compound; symmetry; system; lab value; method; result
BaTh5P4; #164; -; -; PBEsol; "crystal density 8.28 g/cm^3; energy relative to competing phases 132 meV per atom; N(E_F) 0.81 per eV per atom"
berlinite (AlPO4); P3121; -; density = 2.64 g/cm³ (berlinite); r²SCAN; "crystal density 2.61 g/cm^3; energy relative to competing phases -81 meV per atom"
Nb6GaAs; Pm-3; -; -; r2SCAN+rVV10; "crystal density 8.62 g/cm^3; energy relative to competing phases 61 meV per atom; cohesive energy per atom 6.16 eV per atom; N(E_F) 1.28 per eV per atom"
Sc2Mg6N; #166; -; -; r²SCAN; "crystal density 2.26 g/cm^3; energy relative to competing phases 26 meV per atom; cohesive energy per atom 3.04 eV per atom; N(E_F) 0.41 per eV per atom"
NaBa2Ag(BO3)2; #14; -; -; r²SCAN; "crystal density 4.77 g/cm^3; energy relative to competing phases 52 meV per atom; cohesive energy per atom 5.58 eV per atom"
AgNbO3; Pbcm; -; AgNbO3 (perovskite type): density = 6.782 g/cm³ (X-ray cell volume); r2SCAN+rVV10; "crystal density 6.83 g/cm^3; energy relative to competing phases -7 meV per atom; cohesive energy per atom 5.82 eV per atom"
Li2LuYFe2H12; #216; -; -; r²SCAN; "crystal density 4.72 g/cm^3; energy relative to competing phases 1 meV per atom; cohesive energy per atom 3.25 eV per atom"
NaLaAl3Si5; P3m1; -; -; r²SCAN; "crystal density 2.98 g/cm^3; energy relative to competing phases 82 meV per atom; cohesive energy per atom 4.11 eV per atom; N(E_F) 0.22 per eV per atom"
Cs6MnO4; P63mc; -; -; r2SCAN+U; "crystal density 5.26 g/cm^3; energy relative to competing phases 68 meV per atom"
Na7BiMg2HgTeO12; #5; -; -; r²SCAN; "crystal density 5.41 g/cm^3; energy relative to competing phases 45 meV per atom; cohesive energy per atom 3.80 eV per atom"
zirconium mononitride; #194; -; "ZrN (NaCl type, Fm-3m): density = 7.349 g/cm³ (X-ray density); ZrN (cubic, Fm-3m): cohesive energy = 7.51 eV per atom (atomization energy from thermochemical data at 298 K)"; r²SCAN; "crystal density 7.23 g/cm^3; energy relative to competing phases -77 meV per atom; cohesive energy per atom 7.18 eV per atom; N(E_F) 0.10 per eV per atom"
copper antimony ditelluride; #62; -; -; r2SCAN+rVV10; "crystal density 6.40 g/cm^3; energy relative to competing phases 22 meV per atom; cohesive energy per atom 3.07 eV per atom"
MnPtRh2O6; #146; -; -; r2SCAN+U; "crystal density 8.37 g/cm^3; energy relative to competing phases 102 meV per atom"
ordered Ge0.5Si0.5P; #160; -; -; r²SCAN; "crystal density 3.03 g/cm^3; energy relative to competing phases 28 meV per atom; cohesive energy per atom 3.92 eV per atom"
ScMoC2; #8; spin-unpolarized; -; r²SCAN; "crystal density 6.17 g/cm^3; cohesive energy per atom 6.68 eV per atom; N(E_F) 0.451 per eV per atom"
Y4Ni3ZrO14; #53; -; -; r2SCAN+U; "crystal density 5.64 g/cm^3; energy relative to competing phases 79 meV per atom"
Hf2Co3InSn; #160; -; -; r²SCAN; "crystal density 10.92 g/cm^3; energy relative to competing phases 48 meV per atom; cohesive energy per atom 4.97 eV per atom; N(E_F) 0.32 per eV per atom"
NaMo3Tc3Te3Se5; R3; -; -; r2SCAN+rVV10; "crystal density 6.88 g/cm^3; energy relative to competing phases -9 meV per atom; cohesive energy per atom 4.61 eV per atom"
β-iron disilicide; -; -; density = 4.93 g/cm³ (298 K, pycnometric); r²SCAN; "crystal density 5.08 g/cm^3; energy relative to competing phases -100 meV per atom; cohesive energy per atom 4.95 eV per atom"
rubidium germanium triiodide; #33; -; -; r2SCAN+rVV10; "crystal density 4.40 g/cm^3; energy relative to competing phases 9 meV per atom; cohesive energy per atom 2.73 eV per atom"
ZnGaAl2; #123; -; -; r2SCAN+rVV10; "crystal density 5.00 g/cm^3; energy relative to competing phases 73 meV per atom; cohesive energy per atom 2.98 eV per atom; N(E_F) 0.32 per eV per atom"
Ga2MoO6; #136; -; -; r²SCAN; "crystal density 5.93 g/cm^3; energy relative to competing phases 72 meV per atom; cohesive energy per atom 5.16 eV per atom"
AlTi4N3; P63/mmc; -; density = 4.7 g/cm³ (413 MAX phase); PBEsol; "crystal density 4.89 g/cm^3; energy relative to competing phases -22 meV per atom; N(E_F) 0.15 per eV per atom"
LiGa2; P63/mmc; -; -; r²SCAN; "crystal density 4.76 g/cm^3; energy relative to competing phases 12 meV per atom; N(E_F) 0.32 per eV per atom"